We ran PBEsol on NaBiHf2O6 (R3) (+3% uniaxial strain along [11-20], other dimensions held) (remark: without LO-TO splitting) and found that its highest Γ-point phonon frequency is 766 cm⁻¹.
When HgTe (mercury telluride) (No. 216) (at 6 GPa) is calculated with PBEsol, the calculated bandgap is 0.00 eV. As measured, HgTe (zincblende, F-43m) at ambient pressure has a band gap of 0.0 eV (298 K, zero-gap, direct).